* orthorhombic Cs₂NbO₆Ta [Amm2]: GGA-PBEsol (remark: without LO-TO splitting) highest optical phonon frequency at Γ 781 cm^-1